Formula & Symmetry & System & Functional & Result \\
\hline
Ba₂Ir₂Si₂B & C2/m, #12 & - & r2SCAN meta-GGA & Bader partial charge averaged over Ba sites 1.27 e; Bader partial charge averaged over Ir sites -1.73 e; Bader partial charge averaged over Si sites 0.39 e; Bader partial charge averaged over B sites 0.14 e \\
Ba₂Mg₂Zn₁₅ & R-3m, #166 & - & r2SCAN meta-GGA & electron population outside the atomic regions per formula unit 0.08 \\
Sc₅Bi₂Sb₂ & Cmce, #64 & - & r2SCAN meta-GGA & magnetic moment 0.31 Bohr magnetons per atom \\
PaTeI₂ & Cm, #8 & - & r²SCAN+rVV10 & electron effective mass along [100] 7.5 mₑ; electron effective mass along the b axis 7.8 mₑ \\
C₁₇H₁₄O₅S & P-1, #2 & - & r²SCAN+rVV10 & per-atom electron population of the occupied S(3p) states 1.5; occupied S 3p band center relative to the valence band maximum -7.37 eV \\
CsEuHgTe3 & Cmcm & - & r²SCAN+rVV10 & magnetic moment 0.00 Bohr magnetons per atom \\
Li3(NH3)12AsSe4 & I-43m & - & r²SCAN+rVV10 shifted to the HSE06 gap & long-wavelength refractive index 1.81; ε_inf 3.26; 589 nm refractive index 1.87; νd 16; photon energy hν at the 1 per micron onset of direct absorption 3.49 eV; theoretical onset–gap separation (E_onset − E_gap) 0.44 eV \\
Sb2P5O16 & Pc & 121Sb Mössbauer spectrum & r2SCAN meta-GGA & mean isomer shift δ with respect to InSb -5.86 mm/s \\
V₆NiAs & Pm-3, #200 & - & r2SCAN meta-GGA & formation energy -0.30 eV per atom \\
CsYUSe₅ & Cmcm, #63 & - & r²SCAN+rVV10 & average volume per atom 30.5 Å3/atom \\
AgNiSe₂ & R-3m, #166 & - & r2SCAN meta-GGA & mean local plus induced spin moment per Ni atom 0.92 μ_B \\
CuRhO3 & Cmmm & - & r2SCAN meta-GGA & magnetic moment 0.16 Bohr magnetons per atom \\